First-principles data

When aluminum-doped 4H-SiC with a doping concentration of 10^19.35 cm⁻³, grown at 2200 °C and anion share 1 is calculated with our DFT code (r2SCAN), the log₁₀(p/cm⁻³) is 18.59, the log10 of the compensating charge concentration in cm⁻³ is 14.13 and the dopant supersaturation is -1.23 eV. When sodium-doped SnSe with a dopant concentration of 10^19.6 cm⁻³, grown at 625 °C and anion share 0.7 is calculated with VASP (PBEsol with hybrid band edges), the log₁₀(p/cm⁻³) is 19.62, the log10 of the compensating charge concentration in cm⁻³ is 16.16, the log₁₀ solid solubility (cm⁻³) is 20.20 and the dopant supersaturation is -0.240 eV. We ran VASP (PBEsol with hybrid band edges) on sodium-doped SnS with a dopant concentration of 10^19.45 cm⁻³, grown at 420 °C and anion share 1 and found that its log₁₀(p/cm⁻³) is 19.46, its log10 of the compensating charge concentration in cm⁻³ is 12.74, its log₁₀ solid solubility (cm⁻³) is 20.05 and its dopant supersaturation is -0.195 eV. We ran HSE06 defect energies with mass action on WS2, doped with 10^20.62 cm⁻³ Ta, grown at 1100 °C with anion share 0.75 and 10^0 bar of hydrogen (remark: hydrogen from H2 or its compound with the anion, whichever gives it the lower chemical potential) and found that its log₁₀(p/cm⁻³) is 20.62 and its dopant supersaturation is -0.0962 eV.